DFT results

PET-OMat-S (machine-learned potential) run on Pd4AuCuSn2 [Pmmm], -1.5% biaxial strain in the (001) plane (remark: without LO-TO splitting) finished: highest Γ-point phonon frequency = 194 cm⁻¹
DFT-LDA run on orthorhombic Mn₂PtAl₃ [Pmmm], parallel magnetic moments finished: density of electronic states g(E) within roughly 0.4 eV on either side of the Fermi level = 0.736 states/eV per atom, spin polarization around the Fermi energy = -49.32 %, highest spin magnetic moment among all atomic sites = 1.390 μB
HSEsol run on triclinic TiSOCl₆ [P1̄], -1% (001) biaxial strain finished: calculated Eg (direct) = 3.660 eV
HSE06 hybrid DFT run on monoclinic In₂Si₂O₇ (indium disilicate) [P2₁/c] finished: calculated Eg (direct) = 4.730 eV
DFT (PBEsol) run on rhombohedral CdBe₃Se₂Te₂ [R3m] finished: hole effective mass mh* harmonically averaged over directions = 0.302 m_0
HSE06 hybrid DFT run on trigonal KMgBiCl₆ [P312], pressure: 3 GPa finished: calculated Eg (direct) = 5.034 eV, hole effective mass mh* harmonically averaged over directions = 2.595 m_0
PET-OMAD-S (machine-learned potential) run on rhombohedral Sn₂Zn₂SeTe₃ [R3̄m] finished: incompressibility = 54 GPa
WC run on vacancy-ordered double perovskite cesium hexachloroplatinate, +1.6% uniaxial deformation along [110] (remark: doubtful) finished: hole effective mass mh* harmonically averaged over directions = 3.210 m_0
DFT-LDA run on tetragonal TlAu₂Sb [P4/mmm] finished: density of electronic states g(E) within roughly 0.2 eV on either side of the Fermi level = 0.420 states/eV per atom, mean Fermi velocity ⟨vF⟩ = 10.12 10⁵ m/s
DFT (PBEsol) run on Cu2ZnGaTe4 [Ama2] finished: formation energy per atom = -0.21 eV atom⁻¹
DFT (PBEsol) run on cubic Cs₂NaGaBr₆ [Fm3̄m], in the Cs₂NaInBr₆ lattice finished: calculated Eg (direct) = 1.474 eV
DFT (PBEsol) run on rhombohedral Zn₅HgSSe₅ [R3] finished: conduction-band effective mass = 0.08 m_0